Computed values

ZrNi3 on AlGaN2(0001)
functional: r2SCAN
interfacial energy γ: 1.38 J m-2

InGaP₂ with an a-Ge₀.₆Si₀.₄O₂ overlayer
functional: r2SCAN
remark: a learned potential made the glass; this method failed its lab check
insulator mass density ρ: 3.045 g/cc
gate dielectric optical permittivity ε_opt: 2.345

lithium (100) [Im3̄m]/SrZnF₄ (001) [I4₁/a] stack
functional: r2SCAN+rVV10
minimum interfacial distance: 1.76 Å
interface dipole: -0.69 eV

AlGaAs₂ with an a-Ti₀.₆Si₀.₄O₂ overlayer
functional: dielectric-dependent PBE0
remark: a learned potential made the glass; this method failed its lab check
computed E_g of the dielectric: 6.119 eV

O in place of N at the interface of In0.25Ga0.75N on GaN(0001), 2.85×10¹⁴ per cm²
functional: r2SCAN
energy difference ΔE (N site in the bulk-like region of GaN minus main interfacial site): 0.49 eV
relative energy (N-site substitution in the 6th GaN atomic layer vs. main interfacial site): 0.45 eV
energy of the N-site substitutional defect in the fourth atomic layer on the GaN side, relative to the primary interface site: 0.41 eV
site energy when replacing nitrogen in the second atomic layer of GaN, with the main interface site taken as zero: 0.32 eV
relative energy when substituting for N in the first In₀.₂₅Ga₀.₇₅N atomic layer (main interface site = 0): 0.00 eV
energy difference ΔE (N site in the bulk-like region of In₀.₂₅Ga₀.₇₅N minus main interfacial site): -0.01 eV

4H-SiC with an a-Zn₀.₇Hf₀.₃O₁.₃ overlayer
functional: dielectric-dependent PBE0
remark: a learned potential made the glass
computed E_g of the dielectric: 4.273 eV

single-layer molybdenum diselenide in contact with titanium ditelluride
functional: r2SCAN+rVV10
work of adhesion W_adh for rigid separation: 0.278 J m-2
out-of-plane spacing between the 2D layer and the electrode: 3.613 Å
contact work function: 5.030 eV
sheet-induced vacuum level shift: -0.066 eV

magnesium oxide (100) [Fm3̄m]/nickel monoaluminide (110) [Pm3̄m] stack
functional: r2SCAN+rVV10
remark: this method missed its lab check
out-of-plane high-frequency dielectric constant of the film: 3.02

P21/m HfTe3(001) on C2/m Lu2Si2O7(010)
functional: r2SCAN+rVV10
minimum interfacial distance: 3.20 Å
interface dipole: 0.03 eV

interstitial chlorine at the interface of GaAs grown on (001)-oriented germanium, 1.55×10¹⁴ cm⁻²
functional: r2SCAN
remark: another sort of site lies lower
segregation energy from bulk Ge: -0.19 eV

CaZn₂P₂ (0001) [P3̄m1]/SrCaSn (100) [Pnma] interface
functional: r2SCAN+rVV10 with HSE06 band edges
ΔE_v (CaZn₂P₂ relative to SrCaSn): -0.24 eV
ΔE_c (CaZn₂P₂ relative to SrCaSn): 0.63 eV

hafnium triselenide (001) [P2₁/m]/La₂GeI₂ (0001) [R3̄m] interface
functional: r2SCAN+rVV10 with HSE06 band edges
ΔE_v (HfSe₃ relative to La₂GeI₂): -0.62 eV
ΔE_c (HfSe₃ relative to La₂GeI₂): -0.43 eV

platinum (001) in contact with hafnium oxide (110) (polar orthorhombic hafnia type)
functional: r2SCAN+rVV10
remark: this method failed a lab check: a work of adhesion's change between two substrates
ideal work of separation (W_sep): 1.77 J m-2
metal–substrate work of adhesion W_a (not exceeding 2σ_metal): 1.77 J m-2
Young's contact angle: 107 °

tin selenide (100) [Pnma]/bismuth selenide (0001) [R3̄m] stack
functional: r2SCAN+rVV10
separation work: 0.29 J m-2
minimum interfacial distance: 3.28 Å
interface dipole: -0.11 eV

Pm-3m PrB6(111) on C2/m CuAl(10-1)
functional: r2SCAN+rVV10
separation work: 1.57 J m-2
minimum interfacial distance: 2.03 Å
contact potential difference Φ(PrB₆) − Φ(CuAl): -0.51 eV

titanium disilicide (021) [Cmcm]/hafnium disulfide (0001) [P3̄m1] stack
functional: r2SCAN+rVV10
minimum interfacial distance: 2.68 Å
interface dipole: -0.37 eV